Compound  Space group  Functional  Result
intermetallic YZn3Ni2  Cmmm  PET-OMat-S (machine-learned potential)  isotropic shear modulus μ (Hill approximation) 52.09 GPa; VRH Young's modulus 134.2 GPa; VRH Poisson's ratio 0.288; aggregate compressional wave velocity VP 4.928 km/s; vt (polycrystal) 2.690 km/s; Debye temperature from elastic wave velocities 358.4 K
Ca4AsSe2Cl  I4/mmm  PBE0  elastic constant C44 25.57 GPa; VRH Poisson's ratio 0.220; aggregate compressional wave velocity VP 5.011 km/s; vt (polycrystal) 3.004 km/s; Debye temperature from elastic wave velocities 332.9 K